DFT results

At the r2SCAN level, OsNa5O6 in C2/m shows a bulk modulus of 66 GPa.